Simulation summary

C₆H₁₈Cl₂CoN₁₈O₄ in P1; r2SCAN+rVV10; cell volume per atom 9.0 Å³ per atom
Ba₂HfS₄ in I4/mmm; r2SCAN+rVV10; cell volume per atom 27.2 Å³ per atom
Ni₅Rh₂Pt₂ in C2/m; DFT-r2SCAN; cell volume per atom 12.5 Å³ per atom
Ta₂MoMn in Pmma; DFT-r2SCAN; formation energy per atom -0.12 eV per atom
Hf₂Ti₄Sn₃N₃ in C2/c; DFT-r2SCAN; average Bader volume per Hf atom 13.5 Å^3; average Bader volume per Ti atom 10.3 Å^3; average Bader volume per Sn atom 25.5 Å^3; average Bader volume per N atom 12.2 Å^3
CrSi2 in I4/mmm; DFT-r2SCAN; total solar absorptance of an opaque surface 55 %; fraction of daylight transmitted by a 10-nm-thick film 27 %; hyperbolic bandwidth 0.00 eV; avg. Im ε_inter for λ from 800 to 2500 nm 7.8
CsGa(SeO₄)₂ in P3̄; DFT-r2SCAN; formation energy per atom -1.24 eV per atom
AgAl₂OCl₅ in Pbca; DFT-r2SCAN; electron DOS effective mass 0.50 m0; conduction band effective density of states N_c at 300 K 8.9e+18 per cm³; energy offset of the second conduction band from the first 0.64 eV; effective hole mass 4.9 m0; m_dh* 7.0 m0; effective density of states in the valence band at 300 K 4.6e+20 per cm³
Sc₂HfC₂ in R3̄m; DFT-r2SCAN; ε_2 at 0.5 eV excluding the intraband (Drude) term 22; ε_2 at 0.75 eV excluding the intraband (Drude) term 15; ε_2 at 1 eV excluding the intraband (Drude) term 14; ε_2 at 1.25 eV excluding the intraband (Drude) term 12; ε_2 at 1.5 eV excluding the intraband (Drude) term 9.7; ε_2 at 2 eV excluding the intraband (Drude) term 7.7
Cd₃PI₂Br in Pm; r2SCAN+rVV10; elastic constant C11 44.4 GPa; elastic constant C12 15.0 GPa; elastic constant C13 10.3 GPa; elastic constant C22 45.7 GPa; elastic constant C23 17.2 GPa; elastic constant C33 27.8 GPa
Na₄ZnU₃N₈ in R3̄m; DFT-r2SCAN; average Bader volume per Na atom 8.8 Å^3; average Bader volume per Zn atom 12.0 Å^3; average Bader volume per U atom 15.5 Å^3; average Bader volume per N atom 16.4 Å^3
MoMn₂ in P6₃/mmc; DFT-r2SCAN; formation energy per atom 0.10 eV per atom